{"formula": "trigonal Sn₅S₈Se₂", "sg": "P-3m1", "case": "Br-for-S substitution (site 3 of 4), 1 out of 24", "xc": "DFT-LDA", "remark": "doubtful: it includes the strain energy of another functional's geometry", "substitution energy [eV]": -0.13}
{"formula": "GeS2", "sg": "P42/nmc", "case": "Bi substituting for Ge, 1 in 8", "xc": "PBEsol+D3", "remark": "doubtful: it includes the strain energy of another functional's geometry", "substitution energy [eV]": 1.56}
{"formula": "Cs2AsP2", "sg": "C2/m", "xc": "PBEsol+D3(BJ)", "energy of formation [eV per atom]": -0.54}
{"formula": "ScHfN", "sg": "P3m1", "case": "(11-20) surface, 4.8 Å film", "xc": "r2SCAN+SOC", "remark": "doubtful: it includes the strain energy of another functional's geometry", "surface energy [J/m²]": 2.06}